La3Y2Ga3O12 in No. 230
functional: r2SCAN
shear modulus: 63 GPa
Young's modulus: 165 GPa

Sc5Ta3N10 in No. 12
functional: r2SCAN
shear modulus: 142 GPa
Young's modulus: 343 GPa

Li3Ba3CuZnGe2SiS12 in No. 1
functional: r2SCAN
shear modulus: 25 GPa
Young's modulus: 62 GPa

UTaC2 in No. 166
functional: r2SCAN
shear modulus: 153 GPa
Young's modulus: 375 GPa

ZrCoSi in No. 62
functional: r2SCAN
shear modulus: 96 GPa
Young's modulus: 241 GPa

SiC in Pbca
functional: r2SCAN
shear modulus: 193 GPa
Young's modulus: 451 GPa
experimental value: SiC (4-layer polytype, P63mc): Young's modulus = 405 GPa (ceramic, mixed 4H/6H, powder with 3.36 wt% O, 3.15 g/cm3); SiC (phase not stated): shear modulus = 170 GPa (polycrystal, 298 K)

NaGdZn6Ni12O32 in No. 8
functional: r²SCAN+U
shear modulus: 50 GPa
Young's modulus: 137 GPa

SrCoGa6 in No. 123
functional: r2SCAN
shear modulus: 37 GPa
Young's modulus: 97 GPa

CdInBr3 in No. 62
functional: r²SCAN+rVV10
shear modulus: 10 GPa
Young's modulus: 27 GPa

germanium diarsenide in No. 55
functional: r2SCAN
shear modulus: 14 GPa
Young's modulus: 34 GPa

Sr10CoFe4Mo5O30 in No. 2
functional: r²SCAN+U
shear modulus: 47 GPa
Young's modulus: 128 GPa

Mn2CoAs3 in No. 166
functional: r2SCAN
shear modulus: 49 GPa
Young's modulus: 127 GPa